| formula | symmetry | case | theory | remark | surface energy [J/m2] |
|---|---|---|---|---|---|
| Bi5Na4Sn2(10-1) | P2/m, no. 10 | - | r2SCAN+rVV10 | - | 0.37 |
| HgSSeZn(10-14) | R3m, no. 160 | - | r2SCAN+rVV10 | - | 0.51 |
| Y2Co2O7 | Fd-3m | (111) surface | DFT-r2SCAN | may be polar | 1.16 |
| CuInSTe(20-1) | Cc, no. 9 | - | DFT-r2SCAN | - | 0.40 |